Simulation summary

3-atom Pt nucleus on Pt(111) (homoepitaxy), prior to any reaction with the substrate by r2SCAN+rVV10 (remark: this method missed its lab check; the program warned about an electronic state) -> energy of the heaped or upright form less the flat-lying form 1.31 eV
3-atom Ni cluster on α-SiO2(101) (cristobalite) with a surface F density of 4.9 nm⁻², prior to any reaction with the substrate by rev-vdW-DF2 (remark: the same calculation in r2SCAN+rVV10 missed its lab check; an atom lies within the surface; rests on an intact structure that is metastable against reacting with the surface) -> energy of the heaped or upright form less the flat-lying form -0.02 eV
Rh_6/TiO2(110) (rutile, clean surface), prior to any reaction with the substrate by rev-vdW-DF2 (remark: the same calculation in r2SCAN+rVV10 missed its lab check; depends on the slab's thickness) -> energy of the heaped or upright form less the flat-lying form -1.57 eV
Mo_4 cluster on the clean TiC(100) surface, prior to any reaction with the substrate by RPBE (remark: the same calculation in r2SCAN+rVV10 missed its lab check) -> energy of the heaped or upright form less the flat-lying form 2.62 eV
Rh6 cluster adsorbed on monolayer WS2, prior to any reaction with the substrate by PBEsol (remark: the same calculation in r2SCAN+rVV10 missed its lab check; the program warned about an electronic state; the flat form isn't level) -> energy of the heaped or upright form less the flat-lying form -0.49 eV
Cu_2 cluster on H-terminated Si0.5Ge0.5(100)-(2×1) (one H per dimer atom), prior to any reaction with the substrate by PBEsol (remark: the same calculation in r2SCAN+rVV10 missed its lab check; an atom lies within the surface; rests on an intact structure that is metastable against reacting with the surface) -> energy of the heaped or upright form less the flat-lying form 0.27 eV
4-atom Mo cluster on TiN(111) terminated by a complete NH layer at the positions of the next N layer, prior to any reaction with the substrate by r2SCAN+rVV10 (remark: this method missed its lab check; rests on an intact structure that is metastable against reacting with the surface; an idealized termination; the flat form isn't level) -> energy of the heaped or upright form less the flat-lying form -3.09 eV
Cu_6/graphene, prior to any reaction with the substrate by r2SCAN+rVV10 (remark: this method missed its lab check; the flat form may be barely stable, or a saddle; the flat form isn't level) -> energy of the heaped or upright form less the flat-lying form -0.19 eV
cluster of 6 Pt atoms on the clean β-Si3N4(0001) surface, prior to any reaction with the substrate by PBEsol (remark: the same calculation in r2SCAN+rVV10 missed its lab check; the program warned about an electronic state; the surface is metastable, as it has a lower form; the flat form isn't level) -> energy of the heaped or upright form less the flat-lying form 1.08 eV
Mn2 cluster adsorbed on monolayer WSe2, prior to any reaction with the substrate by rev-vdW-DF2 (remark: the same calculation in r2SCAN+rVV10 missed its lab check; the heaped form may be barely stable, or a saddle) -> energy of the heaped or upright form less the flat-lying form 0.41 eV
Al ad-cluster of 4 atoms on a freestanding MoS2 sheet one layer thick, lacking one in 16 of its top S atoms, prior to any reaction with the substrate by HSE06+D3(BJ)//r2SCAN+rVV10 (remark: the same calculation in r2SCAN+rVV10 missed its lab check; the flat form isn't level) -> energy of the heaped or upright form less the flat-lying form -0.44 eV
Al_4/α-Al2O3(0001) (clean surface), prior to any reaction with the substrate by r2SCAN+rVV10 (remark: this method missed its lab check; the flat form isn't level) -> energy of the heaped or upright form less the flat-lying form -0.46 eV
a 4-atom In cluster on Ru(0001), with a quarter layer of O in hcp hollows (2×2), unreacted with the surface by RPBE (remark: the same calculation in r2SCAN+rVV10 missed its lab check) -> energy of the heaped or upright form less the flat-lying form 0.48 eV
Cu_5 on clean monoclinic HfO2(-111), prior to any reaction with the substrate by r2SCAN+rVV10 (remark: this method missed its lab check) -> energy of the heaped or upright form less the flat-lying form 0.59 eV
Bi_3/c-TaN(100) (clean surface, distorted cubic substrate), prior to any reaction with the substrate by PBEsol (remark: the same calculation in r2SCAN+rVV10 missed its lab check; a soft, vacancy-free slab, unlike the real crystal) -> energy of the heaped or upright form less the flat-lying form 1.59 eV
a 6-atom W cluster on bare Si(100), with buckled dimers (p(2×2)), unreacted with the surface by r2SCAN+rVV10 (remark: this method missed its lab check; an atom lies within the surface; rests on an intact structure that is metastable against reacting with the surface; the flat form isn't level) -> energy of the heaped or upright form less the flat-lying form -1.84 eV
Ir_4 cluster on the clean TaC(100) surface, prior to any reaction with the substrate by RPBE (remark: the same calculation in r2SCAN+rVV10 missed its lab check) -> energy of the heaped or upright form less the flat-lying form 0.16 eV
cluster of 4 W atoms on the clean β-Mo2N(001) surface, prior to any reaction with the substrate by PBEsol (remark: the same calculation in r2SCAN+rVV10 missed its lab check; rests on an intact structure that is metastable against reacting with the surface) -> energy of the heaped or upright form less the flat-lying form 1.72 eV
Au_3 on 2D hexagonal BN (monolayer), prior to any reaction with the substrate by PBEsol (remark: the same calculation in r2SCAN+rVV10 missed its lab check; the flat form may be barely stable, or a saddle; the flat form isn't level) -> energy of the heaped or upright form less the flat-lying form -0.50 eV
adsorbed Al cluster of size n = 6 on Cu(111), prior to any reaction with the substrate by r2SCAN+rVV10 (remark: this method missed its lab check; a larger cell may hold a lower, longer shape) -> energy of the heaped or upright form less the flat-lying form 1.12 eV
Mo_3 cluster on the clean RuO2(110) surface, prior to any reaction with the substrate by PBEsol (remark: the same calculation in r2SCAN+rVV10 missed its lab check; rests on an intact structure that is metastable against reacting with the surface; the slab's magnetism may be an artefact) -> energy of the heaped or upright form less the flat-lying form 1.90 eV
Cu_2 cluster on the clean RuAl(110) surface, prior to any reaction with the substrate by PBEsol (remark: the same calculation in r2SCAN+rVV10 missed its lab check) -> energy of the heaped or upright form less the flat-lying form 2.04 eV
Cu_4 cluster on the clean InP(110) surface, prior to any reaction with the substrate by PBEsol (remark: the same calculation in r2SCAN+rVV10 missed its lab check; an atom lies within the surface; rests on an intact structure that is metastable against reacting with the surface) -> energy of the heaped or upright form less the flat-lying form -0.47 eV
adsorbed W cluster of size n = 6 on Mo(110), prior to any reaction with the substrate by r2SCAN+rVV10 (remark: this method missed its lab check) -> energy of the heaped or upright form less the flat-lying form 2.05 eV